compound	system	theory	remark	result
amorphous LaAlO3	reaction La-O + H2 → La-H + H-O of one molecule with one La-O bond, at one 2.68 Å bond picked as typical, with the attacked La bonded to 6 O, and the leaving O to 1 Al and 3 La at angles of 92°, 100° and 141° to the bond	r²SCAN+rVV10	this method missed its lab check on reaction energies; a learned potential made the glass; other bonds change too; the search is unsure in glasses with a metal; the attacked bond doesn't fully break	Gibbs free energy of reaction at 25 °C with each gas at 1 bar 1.94 eV; Gibbs free energy of reaction at 400 °C with each gas at 1 bar 2.44 eV; Gibbs free energy of reaction at 900 °C with each gas at 1 bar 3.11 eV
Nb2O5 glass	reaction Nb-O + HF → Nb-F + H-O of one molecule with one Nb-O bond, attack on the Nb of an NbO6 unit at one 3.99 Å bond chosen for a low saddle point, leaving O shared by 2 Nb at 55° and 167° to that bond	r²SCAN+rVV10	this method missed its lab check on reaction energies; a learned potential made the glass; other bonds change too; the search is unsure in glasses with a metal; the molecule falls apart with no barrier; the attacked bond doesn't fully break; counted from a lower form of the glass	Gibbs free energy of reaction at 25 °C with each gas at 1 bar -1.02 eV; Gibbs free energy of reaction at 400 °C with each gas at 1 bar -0.47 eV; Gibbs free energy of reaction at 900 °C with each gas at 1 bar 0.23 eV
hydrogenated amorphous silicon carbon nitride (SiCN:H) with 21 at.% H (model composition Si46N32C26H28)	reaction Si-N + HCl → Si-Cl + H-N of one molecule with one Si-N bond, one representative 1.73 Å bond, attacked Si coordinated by 2 N and 2 C, leaving N by 3 Si at 121° and 122° to that bond	r²SCAN+rVV10	this method missed its lab check on reaction energies; the glass is a bond-switching model; this glass's gap and easiest reactions may be those of defects; the attacked bond doesn't fully break	Gibbs free energy of reaction at 25 °C with each gas at 1 bar 2.10 eV; Gibbs free energy of reaction at 400 °C with each gas at 1 bar 2.67 eV; Gibbs free energy of reaction at 900 °C with each gas at 1 bar 3.41 eV
hydrogenated amorphous silicon carbide (SiC:H) with 42% H (modelled as Si40C44H60)	reaction Si-Si + HBr → Si-Br + H-Si of one molecule with one Si-Si bond, at one 2.39 Å bond picked for a low transition state, for a low product and as typical, with the attacked Si bonded to 2 C and 2 Si, and the leaving Si to 1 H, 2 C and 1 Si at angles of 98°, 116° and 116° to the bond	r²SCAN+rVV10	this method missed its lab check on reaction energies; the glass is a bond-switching model	Gibbs free energy of reaction at 25 °C with each gas at 1 bar 0.16 eV; Gibbs free energy of reaction at 400 °C with each gas at 1 bar 0.76 eV; Gibbs free energy of reaction at 900 °C with each gas at 1 bar 1.54 eV
amorphous SiBCN with 8% H (modelled as Si28B24N54C8H10)	reaction B-C + HBr → B-Br + H-C of one molecule with one B-C bond, at one 1.55 Å bond picked as typical, with the attacked B bonded to 2 N and 1 C, and the leaving C to 2 B and 2 Si at angles of 99°, 111° and 118° to the bond	r²SCAN+rVV10	this method missed its lab check on reaction energies; the glass is a bond-switching model; this glass's gap and easiest reactions may be those of defects; the molecule splits at another bond first	Gibbs free energy of reaction at 25 °C with each gas at 1 bar 1.45 eV; Gibbs free energy of reaction at 400 °C with each gas at 1 bar 2.06 eV; Gibbs free energy of reaction at 900 °C with each gas at 1 bar 2.85 eV
Zr2Al2O7 glass	reaction Zr-O + H2 → Zr-H + H-O of one molecule with one Zr-O bond, for one 2.17 Å bond chosen as representative, with 7 O around the Zr under attack and 1 Al plus 2 Zr around the leaving O, at 97° and 107° to the bond	r²SCAN+rVV10	this method missed its lab check on reaction energies; a learned potential made the glass; other bonds change too; the search is unsure in glasses with a metal; the attacked bond doesn't fully break	Gibbs free energy of reaction at 25 °C with each gas at 1 bar 2.34 eV; Gibbs free energy of reaction at 400 °C with each gas at 1 bar 2.83 eV; Gibbs free energy of reaction at 900 °C with each gas at 1 bar 3.49 eV
ZnSnO3 glass	reaction Sn-O + HF → Sn-F + H-O of one molecule with one Sn-O bond, local geometry of one site picked for a low-energy final state: 2.03 Å bond from the attacked Sn (5 O ligands) to the leaving O (bound to 3 Sn, angles to the bond 114° and 144°)	r²SCAN+rVV10	this method missed its lab check on reaction energies; a learned potential made the glass; other bonds change too; the search is unsure in glasses with a metal; the molecule splits at another bond first; the attacked bond doesn't fully break	Gibbs free energy of reaction at 25 °C with each gas at 1 bar -0.52 eV; Gibbs free energy of reaction at 400 °C with each gas at 1 bar 0.08 eV; Gibbs free energy of reaction at 900 °C with each gas at 1 bar 0.85 eV
HfSiO4 glass	reaction Si-O + CH3OH → Si-OCH3 + H-O of one molecule with one Si-O bond, one scissile bond (1.62 Å, chosen for a low TS), attacked Si center bound to 4 O, leaving-group O to 1 Si and 2 Hf at 93° and 171° to the scissile bond	r²SCAN+rVV10	this method missed its lab check on reaction energies; a learned potential made the glass; other bonds change too; the search is unsure in glasses with a metal; the attacked bond doesn't fully break	Gibbs free energy of reaction at 25 °C with each gas at 1 bar 0.48 eV; Gibbs free energy of reaction at 400 °C with each gas at 1 bar 1.20 eV; Gibbs free energy of reaction at 900 °C with each gas at 1 bar 2.12 eV
BPSG (Si28B6P4O75 model, Si:B:P = 14:3:2)	reaction P-O + CH3OH → P-OCH3 + H-O of one molecule with one P-O bond, at a representative 1.57 Å P–O bond, attacked P coordinated by 4 O, leaving O by 1 P and 1 Si, P–O–Si angle 163°	r²SCAN+rVV10	this method missed its lab check on reaction energies; the glass is a bond-switching model	Gibbs free energy of reaction at 25 °C with each gas at 1 bar 0.64 eV; Gibbs free energy of reaction at 400 °C with each gas at 1 bar 1.36 eV; Gibbs free energy of reaction at 900 °C with each gas at 1 bar 2.27 eV
WO3 glass	reaction W-O + H2O → W-OH + H-O of one molecule with one W-O bond, single 2.06 Å bond picked for low TS energy, attacked W 6-fold coordinated by O, leaving O 2-fold coordinated by W, bond angle at that O 105°	r²SCAN+rVV10	this method missed its lab check on reaction energies; a learned potential made the glass; other bonds change too; its cells are open ones, with large voids; the search is unsure in glasses with a metal; the molecule falls apart with no barrier; includes a lasting rearrangement of the glass	Gibbs free energy of reaction at 25 °C with each gas at 1 bar -0.32 eV; Gibbs free energy of reaction at 400 °C with each gas at 1 bar 0.31 eV; Gibbs free energy of reaction at 900 °C with each gas at 1 bar 1.11 eV
MgAl2O4 glass	reaction Al-O + HF → Al-F + H-O of one molecule with one Al-O bond, one scissile bond (1.76 Å, chosen for a low TS), attacked Al center bound to 4 O, leaving-group O to 2 Al and 1 Mg at 109° and 151° to the scissile bond	r²SCAN+rVV10	this method missed its lab check on reaction energies; a learned potential made the glass; other bonds change too; the search is unsure in glasses with a metal; the attacked bond doesn't fully break	Gibbs free energy of reaction at 25 °C with each gas at 1 bar -0.29 eV; Gibbs free energy of reaction at 400 °C with each gas at 1 bar 0.31 eV; Gibbs free energy of reaction at 900 °C with each gas at 1 bar 1.08 eV
porous organosilica glass (SiCOH) with Me/Si = 2/3 (simulation cell: Si27C18O45H54)	reaction Si-CH3 + HBr → Si-Br + CH4 of one molecule with one Si-CH3 bond, representative scissile bond of 1.84 Å, attacked Si center bearing 3 O and 1 C, departing C bearing 3 H and 1 Si, angled 110°, 110° and 112° from that bond	r²SCAN+rVV10	this method missed its lab check on reaction energies; the glass is a bond-switching model	change in Gibbs free energy for reaction plus byproduct release to the gas at 1 bar per gaseous species and 25 °C -0.86 eV; change in Gibbs free energy for reaction plus byproduct release to the gas at 1 bar per gaseous species and 400 °C -0.82 eV; change in Gibbs free energy for reaction plus byproduct release to the gas at 1 bar per gaseous species and 900 °C -0.73 eV